First-principles data

compound	symmetry	method	heat of formation [eV atom⁻¹]
La2Au4ZnGe3	P-4m2	r²SCAN	-0.7
Ba2Pd17	R-3m	r²SCAN	-0.2
ZrTiIr$_{2}$	P4/mmm	r²SCAN	-0.9
Mn$_{3}$Al	Fm$\bar{3}$m	r²SCAN	-0.2
Ba4Ge3S9Cl2	P63	r2SCAN+rVV10	-1.6
Y$_{2}$GaAlGe	Pmmn	r²SCAN	-0.7
Sr2HfTe4	Pbam	r2SCAN+rVV10	-1.5
Tl3GdS3	P21/m	r2SCAN+rVV10	-1.2
LaAgAuSn	F-43m	r²SCAN	-0.6
NiPt2Ag	P4/mmm	r²SCAN	-0.1
K6TiF12	R-3	r²SCAN	-2.9
LiIrB	Fddd	r²SCAN	-0.6